Calculated properties

Ag₂RhZr (space group I4/mmm, no. 139), (1 0 0) facet, 5.7 Å slab by DFT (r2SCAN) → avg. NN distance rNN 2.704 angstrom, slab thickness d between the centres of the outermost atoms 4.089 angstrom, min. internuclear distance 2.573 angstrom
AlGeO₅Y (space group Pbam, no. 55), substitutional lead on the aluminum site, 1 out of 4 by hybrid DFT (HSE06) → theoretical maximum bandgap in the neighbourhood of the Fermi energy 3.185 eV, theoretical energy gap between occupied and unoccupied states 0.000 eV
Al₂GaV₅ (space group I4/mmm, no. 139), (1 0 0) facet, 9.1 Å slab by DFT (LDA) → vacuum work function 4.7 eV
SrPo (space group Fm-3m), (001) surface, 10.1 Å film by revTPSS → electron affinity (EA) 2.6 eV